Calculated properties

## Si(100)(2×1) with 0.5 ML OH and 0.5 ML H paired on each dimer, with OH confined to one side of the row, F atom (in a molecule with no bond to the surface; bonded to C; one of 3 alike) of intact adsorbed CF3COOH, coverage 0.85 per nm²
PBEsol ΔSCF on r2SCAN+rVV10 geometries results
remark: the surface is metastable, as it has a lower form; at best metastable, as a reacted form is lower
F 1s core ionization energy (relative to the vacuum level of the surface with no adsorbate, calibrated using one experimental peak): 693.08 eV

## In-Ga-Zn oxide (amorphous, 2:3:1 metal atomic ratio), Ga atom (bonded to 5 O; 3.56 Å from the defect) at an O vacancy holding two H (charge +2; as one H on metal and a hydroxyl; the missing O was bonded to 1 In, 2 Ga and 1 Zn; nearest metals Ga at 1.8 Å, Ga at 2.3 Å, In at 2.4 Å, Zn at 2.8 Å and Ga at 3.4 Å)
LAK on r2SCAN geometries results
remark: such values missed their lab check; a learned potential made the glass
⁷¹Ga quadrupolar coupling constant C_Q: 12.9 MHz

## α-cristobalite SiO$_{2}$(101) surface with 2.4 trimethylsiloxy and 2.4 OH groups per nm², band of the bend of OH bonded to Si (mixed with the rock of CH3 bonded to Si; 2 modes per cell), 1.6 nm² cell
r2SCAN+rVV10 results
remark: one of several forms of this termination; less sure, as it couples to atoms that were held
share of the assigned vibration in the band: 42 %

## aminated m-HfO$_{2}$(001) surface with bridging NH$_{2}$ and bridging OH coverages of 3.8 and 3.8 nm⁻², respectively, F atom (bonded to 2 Hf of the surface) of reacted NF3 (split into F2N (on N) and F (on Hf)), coverage 0.95 per nm²
r2SCAN ΔSCF on r2SCAN+rVV10 geometries results
remark: its lab check passed, but had no case like this; the surface is metastable, as it has a lower form; other products may be lower
F 1s core ionization energy (relative to the vacuum level of the surface with no adsorbate, calibrated using one experimental peak): 689.27 eV

## reaction Cu(hfac)2* + H* → Cu(hfac)* + Hhfac* on Cu(111), Hhfac: hexafluoroacetylacetone (enol), hfac: hexafluoroacetylacetonate
harmonic transition-state theory on r2SCAN+rVV10//rev-vdW-DF2 results
remark: the same calculation in rev-vdW-DF2 missed its lab check on barriers; a lower path, on which other bonds change too, may exist; only an estimate, as no saddle converged
log10 of the reverse reaction rate per site in s⁻¹ at unit coverages and 300 °C: 9.5

## ferroelectric TaLiO$_{3}$, Cu interstitial (Cu$_{i}$)
DFT-HSE06 results
remark: a lower state may be missing; the guest may have taken a host atom's site; this method missed its lab check on levels
PL FWHM (300 K, hole capture, initial charge +1): 0.71 eV

## β-Ga$_{2}$O$_{3}$, complex of a H interstitial and a Ti-on-Ga substitution (H$_{i}$–Ti$_{Ga}$), on the Ga site with 6 O neighbours at a mean 2.00 Å, net spin 0 μB at charge +2 and 1 μB at charge +1, in a metastable form at charge +1
HISS results
remark: the pair isn't bound at some charges; such values missed their lab check
lattice relaxation energy in charge state +2, starting from the relaxed structure of charge state +1: 1.16 eV
dimensionless Huang–Rhys coupling constant S for the defect relaxing in charge state +2 from its charge +1 geometry: 19
accepting-mode phonon energy ħΩ for charge state +2, along the +2/+1 configuration coordinate: 56 meV
lattice relaxation energy in charge state +1, starting from the relaxed structure of charge state +2: 1.20 eV
dimensionless Huang–Rhys coupling constant S for the defect relaxing in charge state +1 from its charge +2 geometry: 21
accepting-mode phonon energy ħΩ for charge state +1, along the +2/+1 configuration coordinate: 54 meV

## H-covered diamond(001)-2×1, reaction SiH3(g) + H* → SiH4(g) (abstraction by a radical) at a surface C atom, 1.01 nm² cell
r2SCAN+rVV10 results
TS distance between the Si and H atoms that become bonded: 1.60 Å
TS bond length of the C–H bond that is cleaved: 1.65 Å
lower bound on the imaginary vibrational wavenumber of the transition state: 447 cm-1

## wurtzite GaN [P6$_{3}$mc, No. 186], complex of the N vacancy and a Be-on-Ga substitution (VN–BeGa), charge +1, spin 1/2, about C3v symmetry, nucleus: N with 1 Be at 1.71 Å and 3 Ga at 1.94 to 1.97 Å, 3.3 Å from the atom with the most spin, mean of 3 alike
r2SCAN on HSE06 geometries results
remark: this charge is never the stable one; in a test radical the isotropic part was over 25% off the all-electron value
isotropic hyperfine parameter A$_{iso}$ of ¹⁴N: 1.67 MHz
¹⁴N anisotropic hyperfine constant b (A∥ = a + 2b): 0.43 MHz

## MoP [P-6m2], Mn on P's site
RPBE on r2SCAN geometries results
remark: not checked against measurements
solution energy of Mn relative to bulk Mn and bulk P: 2.94 eV

## alpha-Al2O3 [R-3c], Ga on Al's site next to interstitial Cu, charge +3, spin 1, about C1 symmetry, nucleus: O with 4 Al at 1.91 to 2.12 Å and 1 Cu at 1.92 Å, 1.92 Å from the atom with the most spin, the lower in isotropic coupling's size of 2 such
DFT-HSE06 results
p-orbital spin population in the atom's PAW sphere: 0.136 electrons

## Ni$_{3}$Si [Pm$\bar{3}$m, No. 221], vacancy-mediated Ca diffusion, on Ni's site, paired with a vacancy of Ni
RPBE on r2SCAN geometries results
remark: the same calculation in r2SCAN missed its lab check
activation energy for diffusion with a frozen-in vacancy concentration: 0.56 eV